DFT results

compound & space group & theory & remark & result \\
\hline
GaAlCrF$_6$ & C2, No. 5 & r²SCAN+U & - & Cr magnetic moment 3.14 μ_B \\
YWN3 & R3c & r2SCAN meta-GGA & - & 11 component of the elastic stiffness tensor in Voigt notation 386 GPa; 12 component of the elastic stiffness tensor in Voigt notation 182 GPa; 13 component of the elastic stiffness tensor in Voigt notation 100 GPa; 33 component of the elastic stiffness tensor in Voigt notation 213 GPa; 44 component of the elastic stiffness tensor in Voigt notation 24.4 GPa; 14 component of the elastic stiffness tensor in Voigt notation 51.6 GPa \\
Ti$_3$Nb$_2$Al$_3$ & Immm, No. 71 & r2SCAN meta-GGA & - & slope of ln(magnetic moment) vs. ln(volume) 3.58; incompressibility K 129 GPa \\
HfMn$_4$P$_2$ & P4$_2$/mnm, No. 136 & r2SCAN meta-GGA & - & Hf-site V$_{zz}$ 4.57 ×10²¹ V/m²; EFG asymmetry parameter η at the Hf site 0.16; size of the Hf NMR quadrupolar coupling C$_Q$ 372 MHz; highest zero-field quadrupole resonance frequency of the Hf nuclei 79.5 MHz; Mn-site V$_{zz}$ -3.29 ×10²¹ V/m²; EFG asymmetry parameter η at the Mn site 0.16 \\
Sc5CoAg2 & Pbam & r2SCAN meta-GGA & - & μ$_{0M}$ 0.005 T; spin polarisation at the Fermi level 15 % \\
K3OI & Pm-3m & r²SCAN+rVV10 shifted to the HSE06 gap & - & refractive index in the long-wavelength limit 1.73; high-frequency dielectric constant 2.99; refractive index at a wavelength of 589 nm 1.80; threshold energy for direct absorption of 1 per micrometer 2.42 eV; computed absorption onset relative to the band gap 0.04 eV; threshold energy for direct absorption of 10 per micrometer 4.78 eV \\
KDySiS$_4$ & P2$_1$, No. 4 & r²SCAN shifted to the HSE06 gap & 4f levels left out & threshold energy for direct absorption of 1 per micrometer 4.13 eV; computed absorption onset relative to the band gap 0.25 eV; threshold energy for direct absorption of 10 per micrometer 4.56 eV; coefficient of direct absorption for 589 nm light 0.00 per μm; ideal solar cell efficiency η (thickness L = 0.5 μm, direct absorption) 0.0 % \\
Pb$_5$TeO$_8$ & P2$_1$/c, No. 14 & HSE06 hybrid DFT & - & computed band gap 3.18 eV \\